In3Se4 in P-43m by r²SCAN+SOC => DOS near E_F (about ±0.4 eV) 0.341 states/eV per atom